Computed values

## gas-phase dissociative ionization e⁻ + MgEt(NH2) → Mg(NH2)⁺ + C2H5 + 2 e⁻
CCSD(T)//ωB97X-D3(BJ) results
remark: not checked against measurements
thermochemical threshold Eth(0 K): 9.53 eV

## gas-phase ion-pair formation e⁻ + Ta(NtBu)(NEt2) → Ta(NtBu)⁻ + NEt2⁺ (rearranged) + e⁻
r2SCAN-D4//ωB97X-D3(BJ) results
remark: not checked against measurements
thermochemical threshold Eth(0 K): 8.38 eV

## reaction WSF4(g) + e⁻ → WF4⁻(g) + S(g)
PBE0-D3(BJ)//ωB97X-D3(BJ) results
remark: not checked against measurements
thermochemical threshold Eth(0 K): 3.02 eV

## process OsH(g) + e⁻ → Os(g) + H⁺(g) + 2e⁻
PBE0-D3(BJ)//ωB97X-D3(BJ) results
remark: not checked against measurements
thermochemical threshold Eth(0 K): 16.28 eV

## formation of the HfI2⁺/I⁻ ion pair in electron collisions with free HfI3 molecules
PBE0-D3(BJ)//ωB97X-D3(BJ) results
remark: not checked against measurements
thermochemical threshold Eth(0 K): 7.93 eV

## gas-phase DI channel e⁻ + RuO2I → 2e⁻ + RuOI⁺ + O
B2GP-PLYP-D3(BJ)//ωB97X-D3(BJ) results
remark: not checked against measurements; a ground state's spin is unsure
thermochemical threshold Eth(0 K): 14.30 eV

## the gas-phase ion-pair formation e⁻ + CpH → C5H5⁺ (SMILES [C]1=CCC=C1) + H⁻ + e⁻, parent molecule: cyclopentadiene
PBE0-D3(BJ)//ωB97X-D3(BJ) results
remark: not checked against measurements
thermochemical threshold Eth(0 K): 12.39 eV

## electron-impact ion-pair formation from gas-phase ZnCl(NC4H8) yielding ZnCl⁻ and rearranged NC4H8⁺, ligand: pyrrolidino
r2SCAN-D4//ωB97X-D3(BJ) results
remark: not checked against measurements
thermochemical threshold Eth(0 K): 5.92 eV

## gas-phase electron-impact dissociative ionization AsO2F + e⁻ → O⁺ + AsOF + 2e⁻
r2SCAN-D4//ωB97X-D3(BJ) results
remark: not checked against measurements
thermochemical threshold Eth(0 K): 16.49 eV

## the gas-phase dissociative electron attachment e⁻ + ZnEt(iBu) → Zn(iBu)⁻ + C2H5
B2GP-PLYP-D3(BJ)//ωB97X-D3(BJ) results
remark: not checked against measurements
thermochemical threshold Eth(0 K): 2.04 eV

## dissociative electron attachment to gas-phase WS3 yielding S⁻ and WS2
r2SCAN-D4//ωB97X-D3(BJ) results
remark: not checked against measurements; a ground state's spin is unsure
thermochemical threshold Eth(0 K): 2.72 eV

## gas-phase DI channel e⁻ + RuCl2(CO) → 2e⁻ + RuCl(CO)⁺ + Cl
CCSD(T)//ωB97X-D3(BJ) results
remark: not checked against measurements
thermochemical threshold Eth(0 K): 11.96 eV

## gas-phase electron-impact dissociative ionization In(NH2) + e⁻ → NH2⁺ + In + 2e⁻
PBE0-D3(BJ)//ωB97X-D3(BJ) results
remark: not checked against measurements
thermochemical threshold Eth(0 K): 14.04 eV

## the gas-phase dissociative electron attachment e⁻ + SnMe3(NHtBu) → SnMe2(NHtBu)⁻ + CH3
ωB97M-V//ωB97X-D3(BJ) results
remark: not checked against measurements
thermochemical threshold Eth(0 K): 1.17 eV

## gas-phase dissociative ionization e⁻ + CrMe → Cr⁺ + CH3 + 2 e⁻
B2GP-PLYP-D3(BJ)//ωB97X-D3(BJ) results
remark: not checked against measurements
thermochemical threshold Eth(0 K): 8.65 eV

## gas-phase DI channel e⁻ + YCl2I → 2e⁻ + YClI⁺ + Cl
r2SCAN-D4//ωB97X-D3(BJ) results
remark: not checked against measurements
thermochemical threshold Eth(0 K): 11.80 eV

## gas-phase dissociative ionization e⁻ + SiF2(NHMe) → SiF(NHMe)⁺ + F + 2 e⁻
r2SCAN-D4//ωB97X-D3(BJ) results
remark: not checked against measurements
thermochemical threshold Eth(0 K): 13.52 eV

## gas-phase dissociative ionization e⁻ + GaEt2 → GaEt + C2H5⁺ + 2 e⁻
PBE0-D3(BJ)//ωB97X-D3(BJ) results
remark: not checked against measurements
thermochemical threshold Eth(0 K): 9.44 eV

## formation of the Ga(PH3)⁺/Cl⁻ ion pair in electron collisions with free GaCl(PH3) molecules
PBE0-D3(BJ)//ωB97X-D3(BJ) results
remark: not checked against measurements
thermochemical threshold Eth(0 K): 6.48 eV

## gas-phase ion-pair formation e⁻ + YH(vinyl)2 → Y(vinyl)2⁺ + H⁻ + e⁻
CCSD(T)//ωB97X-D3(BJ) results
remark: not checked against measurements
thermochemical threshold Eth(0 K): 7.77 eV

## dissociative electron attachment to gas-phase GeClI3 yielding Cl⁻ and GeI3
PBE0-D3(BJ)//ωB97X-D3(BJ) results
remark: not checked against measurements
thermochemical threshold Eth(0 K): -0.09 eV

## gas-phase dissociative electron attachment e⁻ + ZnEt(SMe) → ZnEt⁻ + SMe
PBE0-D3(BJ)//ωB97X-D3(BJ) results
remark: not checked against measurements
thermochemical threshold Eth(0 K): 2.54 eV

## reaction CF3Cl(g) + e⁻ → CF2Cl⁻(g) + F(g)
B2GP-PLYP-D3(BJ)//ωB97X-D3(BJ) results
remark: not checked against measurements
thermochemical threshold Eth(0 K): 3.18 eV

## the gas-phase dissociative electron attachment e⁻ + MoCl4(NEt2) → MoCl4 + NEt2⁻
r2SCAN-D4//ωB97X-D3(BJ) results
remark: not checked against measurements
thermochemical threshold Eth(0 K): 1.21 eV